Calculated properties

At the LAK level, Si6Ge2CSn3 (Cm) (remark: doubtful: it includes the strain energy of another functional's geometry) shows a Si2GeSn–Si2CSn mixing energy (Cm endmembers as reference) of 124.3 meV/atom.